Q: What does DFT-r2SCAN give for Ta2O5 (tantalum pentoxide) (Pbam, no. 55)?
A: The theoretical widest gap in the density of states around EF is 3.475 eV and the theoretical energy gap between occupied and unoccupied states is 3.475 eV.
As measured, Ta2O5 (phase not stated) has a band gap of 4.0 eV (approximate).

Task: estimate the optPBE-vdW result for a (001)-oriented CaNiGa2 surface (Cmcm, no. 63) (10.3 Å film).
Answer: DOS within ~0.2 eV of EF 0.533 states/eV per atom

Q: What does DFT-PBEsol give for substitutional germanium on the gallium site in Ti6Ga2P (P-62m, no. 189) (1 in 6)?
A: The substitution energy E_sub is -0.95 eV.

Q: What does DFT-HSE06 give for a (110)-oriented InSn2Sb surface (I-42d, no. 122) (4.6 Å film) (remark: doubtful: it includes the strain energy of another functional's geometry)?
A: The E_surf is 0.49 J/m^2.

Task: estimate the DFT-HSE06 result for Hf11TiN16 (Pm).
Answer: theoretical energy gap 1.90 eV

Q: What does DFT-PBEsol give for Ti2TaMoCo12 (Fmm2)?
A: The enthalpy of formation is -0.19 eV per atom.

Q: What does DFT-PBEsol give for a neutral P vacancy (site 2 of 2) in Sn3P4 (R-3m) (28-atom cell)?
A: The DOS within ~0.4 eV of EF is 0.318 states/eV per atom.

Q: What does DFT-r2SCAN give for Rh4PdAl5 (P4/mmm)?
A: The enthalpy of formation is -1.10 eV per atom.

Q: What does DFT-PBEsol give for a (101)-oriented Ir2PdGa3 surface (P4/mmm, no. 123) (8.4 Å film)?
A: The workfunction is 4.46 eV.

Q: What does PET-OMat-S (machine-learned potential) give for a neutral tin vacancy (site 1 of 3) in La2AgAu3Sn4 (P-4m2, no. 115) (30-atom cell, from the pure elements)?
A: The formation energy E_f is 0.93 eV.

Task: estimate the DFT-HSE06 result for substitutional aluminum on the gallium site in AgCd2GaTe4 (I-42m, no. 121) (1 in 4).
Answer: theoretical widest gap in the density of states around EF 1.431 eV and theoretical energy gap between occupied and unoccupied states 1.431 eV

Q: What does DFT-r2SCAN give for a neutral Sb-on-In antisite in a sheet of InSbSe3 (35-atom cell) (remark: doubtful)?
A: The ionization potential (IP) is 5.49 eV.

Task: estimate the DFT-HSE06 result for the (010) surface of Li2ZrO3 (lithium zirconate) (Cmmm, no. 65) (19.0 Å film).
Answer: ionization potential (IP) 6.96 eV

Task: estimate the LAK result for RbCdInI5Br (P1, no. 1) (remark: doubtful: it includes the strain energy of another functional's geometry).
Answer: enthalpy of formation -1.14 eV per atom

Q: What does DFT-r2SCAN give for Ca5H5BrCl9 (P1, no. 1) (middle pair) (remark: doubtful: it includes the strain energy of another functional's geometry)?
A: The pair interaction energy (negative = attractive) is -0.001 eV.

Task: estimate the HSEsol+SOC result for a (010)-oriented BaO3 surface (Aea2, no. 41) (3.6 Å film).
Answer: theoretical energy gap 3.87 eV

Q: What does DFT-HSE06 give for a neutral aluminum vacancy (4-fold site) in ordered MgIn0.5Al1.5O4 (C2/m, no. 12) (28-atom cell, from the pure elements) (remark: doubtful: it includes the strain energy of another functional's geometry)?
A: The formation energy E_f is 12.87 eV.

Task: estimate the rev-vdW-DF2 result for ordered CaTlSBr0.25Cl0.75 (R3m, no. 160).
Answer: hole effective mass (harmonic mean over directions) 0.640 m₀ and E_mix (ref. CaTlSCl and CaTlSBr, both R3m) 0.593 meV/atom

Task: estimate the DFT-HSE06 result for Nb5MoC3N3 (P3m1, no. 156).
Answer: DOS within ~0.4 eV of EF 0.297 states/eV per atom

Q: What does DFT (LDA) give for Ba2Ir3O8 (C2/m) (remark: doubtful: it includes the strain energy of another functional's geometry)?
A: The enthalpy of formation is -1.82 eV per atom.

Task: estimate the DFT-r2SCAN result for neutral antisite bismuth on the tellurium sublattice in La2BiTe (I4_1/amd, no. 141) (32-atom cell).
Answer: DOS within ~0.4 eV of EF 0.462 states/eV per atom

Task: estimate the DFT-r2SCAN result for GaB4As3PSb (P1).
Answer: mean atomic volume 15.6 Å³/atom

Q: What does DFT-HSE06 give for substitutional cobalt on the molybdenum site in tetragonal strontium molybdate (25% Co) (remark: doubtful: the run may have ended in a false, metastable or unconverged electronic or spin state)?
A: The theoretical widest gap in the density of states around EF is 2.134 eV, the theoretical energy gap between occupied and unoccupied states is 2.134 eV, the net spin magnetic moment per cell is 3 Bohr magnetons and the maximum local spin moment is 1.777 Bohr magnetons.

Q: What does r2SCAN+D3(BJ)-ATM+SOC give for a (100)-oriented LaTi2Rh2 surface (I4/mmm, no. 139) (8.5 Å film)?
A: The workfunction is 3.59 eV.